compound	system	method	remark	result
Sc-doped wurtzite GaN with Sc on 50% of cation sites	(0001) film, +2% biaxial strain, Ga24Sc24N48 SQS cell, homogeneous polarization switching via the h-BN-like structure	HSE06 on r2SCAN+rVV10 geometries	-	theoretical band gap (at the transition state) 2.5 eV
Zr-alloyed SrTiO3 perovskite with 1 Zr on the Ti sublattice per 4 formula units	(001)-oriented film under +2% biaxial strain, space group P1	HSE06 on r2SCAN+rVV10 geometries	not checked against measurements; for one orientation of the dopants	theoretical band gap 4.2 eV
w-CuI with a 180° domain wall on (10-10)	zigzag 180° wall with IDB* atomic structure, -3% biaxial strain ⊥ Ps	HSE06 on r2SCAN+rVV10 geometries	not checked against measurements; small changes of the gap are unreliable	theoretical band gap (of a single domain, on the supercell's k-mesh) 2.6 eV; theoretical band gap (with the walls, on the supercell's k-mesh) 2.5 eV; valence-band offset relative to a single domain -0.06 eV; CBO relative to a single domain -0.13 eV
titanium-doped HfO2 in the polar Pca2_1 phase, Ti on 6.25% of cation sites	(111) film, -3% biaxial strain, one Hf30Ti2O64 SQS	DFT-r2SCAN	not checked against measurements	theoretical band gap (counting any defect levels) 3.4 eV
polar orthorhombic (Pca21) ZrO2 with Gd on 6.25% of the cation sites and compensating vacancies on 1.56% of the O sites	εxx = εyy = 0% referred to the polar phase's (111) plane, this phase's own lowest-energy orientation, one SQS realization, Zr30Gd2O63	DFT-PBEsol	not checked against measurements; 4f levels left out	theoretical band gap (counting any defect levels) 3.5 eV
Ruddlesden-Popper Ca2ZrO4	(001) film at -2% biaxial strain, space group Pbca	DFT (LDA)	not checked against measurements	theoretical band gap 4.1 eV
tetragonal (P42/nmc) HfO2 with P on 12.5% of the cation sites and compensating vacancies on 3.12% of the cation sites	stress-free, one quasi-random Hf27P4O64 cell	DFT (LDA)	not checked against measurements; the tetragonal cell is distorted, and is tetragonal only on average	theoretical band gap (counting any defect levels) 4.1 eV
cerium-doped HfO2 in the polar Pca2_1 phase, Ce on 6.25% of cation sites	εxx = εyy = -2% referred to the polar phase's (111) plane, this phase's own lowest-energy orientation, one SQS realization, Hf30Ce2O64	HSE06 on r2SCAN+rVV10 geometries	not checked against measurements	theoretical band gap (counting any defect levels) 4.1 eV
Pbcn-phase HfO2 with Ca substituting 3.12% of the cations, compensated by O vacancies at 1.56% of O sites	εxx = εyy = -3% referred to the polar phase's (001) plane, this phase's own lowest-energy orientation, one SQS realization, Hf31CaO63	HSE06 on r2SCAN+rVV10 geometries	not checked against measurements	theoretical band gap (counting any defect levels) 5.2 eV
anatase polymorph of TiO2 with 1 Zn and 2 Ta incorporated substitutionally at Ti sites for every 8 formula units	most stable configuration found, cell and ions fully relaxed, Cm symmetry	DD-PBE0 on r2SCAN+rVV10 geometries	not checked against measurements	theoretical band gap 3.6 eV
perovskite compound NaTaO3	(001) film, biaxial ε∥ = 0%, SG Pnma	DD-PBE0 on r2SCAN+rVV10 geometries	not checked against measurements	theoretical band gap 4.5 eV
Y,Ce-codoped polar orthorhombic (Pca2_1) HfO2 with Y on 12.5% and Ce on 6.25% of the cation sites and compensating vacancies on 3.12% of the O sites	unstressed, disorder represented by a single Hf26Y4Ce2O62 quasirandom cell	HSE06 on r2SCAN+rVV10 geometries	not checked against measurements; the polar phase is strongly distorted	theoretical band gap (counting any defect levels) 3.5 eV